Calculated properties

With r2SCAN, we obtain for Ba4Zn2Ga3 in C2/m, no. 12 a N(EF) of 0.68 per eV per atom. With r2SCAN, we obtain for Sc4Mg3Cu in P4/mmm, no. 123 a N(EF) of 0.77 per eV per atom.